At the mBEEF level, triclinic InHS (P-1) (remark: doubtful: it includes the strain energy of another functional's geometry) shows an energy of formation of -0.43 eV per atom.
According to DFT-PBEsol, Ba2CaIn2Sb4 (C2/m) has a density of states within about 0.4 eV of the Fermi level of 0.287 states/eV per atom.
According to DFT (LDA), tetragonal Ca2Mn2SbAsH2 (P4mm) (1 + 1 superlattice) (remark: not the ground state) has a net moment of 0.45 μB per atom.
At the DFT-HSE06 level, tetragonal YbPd2Pt (P4/mmm) shows a density of states within about 0.4 eV of the Fermi level of 2.349 states/eV per atom.